1. ZrN (P63/mmc), started as P-3m1: PET-OMat-S (machine-learned potential) energy relative to the rocksalt structure 46.39 meV/atom
2. beta-cuprous chloride: DFT (PBEsol) energy relative to the rocksalt structure -145.9 meV/atom
3. wurtzite AlSb (P63mc), started as Cmc21: WC energy relative to the rocksalt structure -144.4 meV/atom
4. rubidium bromide (F-43m, no. 216): MACE-MPA-0 (machine-learned potential) energy relative to the rocksalt structure 114.3 meV/atom
5. B3 silver(I) chloride: PBE+D3(BJ) (remark: doubtful: it includes the strain energy of another functional's geometry) energy relative to the rocksalt structure 54.01 meV/atom
6. zinc-blende ScN (F-43m): DFT (PBEsol) energy relative to the rocksalt structure 372.6 meV/atom
7. germanium monotelluride (P63mc, no. 186): PET-OMat-S (machine-learned potential) (remark: doubtful: it includes the strain energy of another functional's geometry) energy relative to the rocksalt structure 97.78 meV/atom
8. orthorhombic germanium monosulfide (Pnma, no. 62): LAK (remark: doubtful: it includes the strain energy of another functional's geometry) energy relative to the rocksalt structure -162.0 meV/atom
9. VN (P63/mmc): GFN1-xTB (tight binding) energy relative to the rocksalt structure -11.45 meV/atom
10. rubidium fluoride (F-43m, no. 216): WC (remark: doubtful: it includes the strain energy of another functional's geometry) energy relative to the rocksalt structure 70.22 meV/atom
11. LiBr (Pm-3m): DFT (PBEsol) energy relative to the rocksalt structure 260.2 meV/atom
12. zinc-blende strontia (F-43m, no. 216): DFT (PBEsol) energy relative to the rocksalt structure 183.2 meV/atom
13. scandium arsenide (P63/mmc, no. 194), optimized from the NiAs prototype: DFT (PBE) (remark: doubtful: it includes the strain energy of another functional's geometry) energy relative to the rocksalt structure 74.71 meV/atom
14. ferrous oxide (P42/mmc, no. 131): CHGNet 0.3.0 (machine-learned potential) (remark: not the ground state) energy relative to the rocksalt structure 136.4 meV/atom
15. CaTe (F-43m): DFT-LDA energy relative to the rocksalt structure 351.6 meV/atom
16. cesium chloride (F-43m, no. 216): MS2 energy relative to the rocksalt structure 105.0 meV/atom
17. lanthanum arsenide (F-43m, no. 216): DFT (r2SCAN) energy relative to the rocksalt structure 514.6 meV/atom
18. B2 table salt: DFT-LDA energy relative to the rocksalt structure 129.4 meV/atom
19. zinc-blende magnesia: DFT (PBE) (remark: doubtful: it includes the strain energy of another functional's geometry) energy relative to the rocksalt structure 103.0 meV/atom
20. NbN (P63mc): PET-MAD-S 1.6 (machine-learned potential) energy relative to the rocksalt structure 206.1 meV/atom
21. CsCl-type potassium chloride: PET-OMAD-S (machine-learned potential) energy relative to the rocksalt structure 53.40 meV/atom
22. wurtzite cadmium telluride: DFT (PBE) energy relative to the rocksalt structure -117.8 meV/atom
23. B3 lithium chloride: SevenNet-l3i5 (machine-learned potential) energy relative to the rocksalt structure -15.65 meV/atom
24. HfC (P63/mmc): DFT (r2SCAN) (remark: doubtful: it includes the strain energy of another functional's geometry) energy relative to the rocksalt structure 256.7 meV/atom
25. germanium monoselenide (P63/mmc, no. 194): DFT-LDA (remark: doubtful: it includes the strain energy of another functional's geometry) energy relative to the rocksalt structure 79.99 meV/atom
26. ZrC (P-6m2): RPBE energy relative to the rocksalt structure 729.8 meV/atom
27. barium sulphide (P63/mmc, no. 194), optimized from the NiAs prototype: DFT (PBEsol) energy relative to the rocksalt structure 101.9 meV/atom
28. MgS (F-43m): WC (remark: doubtful: it includes the strain energy of another functional's geometry) energy relative to the rocksalt structure 80.73 meV/atom
29. yttrium mononitride (P-6m2, no. 187): DFT-LDA (remark: doubtful: it includes the strain energy of another functional's geometry) energy relative to the rocksalt structure 473.3 meV/atom
30. zinc-blende tantalum monocarbide: DFT (r2SCAN) (remark: doubtful: it includes the strain energy of another functional's geometry) energy relative to the rocksalt structure 559.7 meV/atom
31. NaBr (F-43m): DFT (PBEsol) energy relative to the rocksalt structure 94.60 meV/atom
32. wurtzite aluminum nitride: DFT (PBEsol) (remark: doubtful) energy relative to the rocksalt structure -103.6 meV/atom